Simulation summary

Calculations on Mg2LaCuP3 (P6_3/mmc, hexagonal) with HSE06 yield a cell volume per atom of 22.2 Å3/atom. Calculations on Cd3ZnSeTe3 (R3m, rhombohedral) ((10-10) plane strained biaxially by -0.75%) with optB88-vdW yield a strain energy of 0.701 meV/atom and an average in-plane stress (σxx + σyy)/2 (tensile > 0) of -0.464 GPa.